formula; space group; functional; remark; result
orthorhombic TbCoH4; Cmcm, No. 63; r2SCAN meta-GGA; 4f levels left out; "energy above the convex hull 0.0 meV atom⁻¹; calculated density 7.44 g cm⁻³; total magnetization excluding 4f moments 0.00 μB per formula unit"
rhombohedral KNa2SbBr6; R3, No. 146; r²SCAN+rVV10; -; "me* (DOS) 8.9 mₑ; effective density of states in the conduction band at room temperature 6.7e+20 cm^-3; energy offset of the second conduction band from the first 0.01 eV; hole effective mass 13 mₑ; effective hole mass for density of states calculations 17 mₑ; effective density of states for holes at room temperature 1.8e+21 cm^-3"
tetragonal RaGdMn2O5; P4/mmm, No. 123; r²SCAN+U; -; "average Ra Bader charge 1.59 e; average Gd Bader charge 2.16 e; average Mn Bader charge 1.58 e; average O Bader charge -1.38 e"
monoclinic Ca2Bi2O2Se3; C2/m, No. 12; HSE06 hybrid DFT; -; "calculated minimum direct band gap 1.58 eV; calculated Eg (with SOC) 0.95 eV; calculated Eg^dir (with SOC) 1.04 eV"
Gd3Co3Ga; Cmcm; r2SCAN meta-GGA; -; "volume scaling exponent of the magnetic moment 0.33; modulus of hydrostatic compression 73.9 GPa"
tetragonal Mo2Ru5SiB2; P4/mbm, No. 127; r2SCAN meta-GGA; -; "n(B 2p) per atom summed over filled states 2.4; mean energy of the filled boron 2p states measured from the Fermi level -4.95 eV"
trigonal Bi2Te2BrCl; P3m1, No. 156; r²SCAN+rVV10; -; "n(Bi 6s) per atom summed over filled states 2.0; bismuth 6s band centre (filled states only, valence band top at zero) -10.26 eV; n(Bi 6p) per atom summed over filled states 2.4; n(Te 5s) per atom summed over filled states 1.9; tellurium 5s band centre (filled states only, valence band top at zero) -10.28 eV; n(Te 5p) per atom summed over filled states 4.2"
hexagonal Lu6FeSb2; P-62m, No. 189; r2SCAN meta-GGA; -; bulk modulus K 69 GPa
monoclinic Ba2CdO2Br2; C2/m, No. 12; r²SCAN+rVV10; -; "me* (DOS) 0.42 mₑ; effective density of states in the conduction band at room temperature 6.9e+18 cm^-3; energy offset of the second conduction band from the first 1.33 eV; hole effective mass 5.1 mₑ; effective hole mass for density of states calculations 12 mₑ; effective density of states for holes at room temperature 1.1e+21 cm^-3"
monoclinic CdPt(PO4)2; C2/m, No. 12; r2SCAN meta-GGA; -; "n(O 2p) per atom summed over filled states 5.0; oxygen 2p band centre (filled states only, valence band top at zero) -3.84 eV"
tetragonal MnNiRhSn; I-4m2, No. 119; r2SCAN meta-GGA; -; "dip position in the reflection spectrum 400 nm; reflectance at the dip minimum 38 %"
LaMgAg2Al2; P-3m1; r2SCAN meta-GGA; -; "real part ε1 of the complex permittivity for 633 nm light 0.39; ε2 at 633 nm 14"
SrCoAgP; P4/nmm; r2SCAN meta-GGA; -; "Sr 4d partial density of states at the Fermi level per eV per Sr atom 0.38; Co 3d partial density of states at the Fermi level per eV per Co atom 0.67; Ag 4d partial density of states at the Fermi level per eV per Ag atom 0.025; P 3p partial density of states at the Fermi level per eV per P atom 0.29"
tetragonal VW2Mo5; I4/mmm, No. 139; r2SCAN meta-GGA; -; bulk modulus K 277 GPa
tetragonal Ba2Pt4AgZn3; P-4m2, No. 115; r2SCAN meta-GGA; -; DOS at EF 0.21 per eV per atom
tetragonal GdURu2; P4/mmm, No. 123; r2SCAN meta-GGA; -; "interband ε2 at 3 eV 24; interband ε2 at 5 eV 12"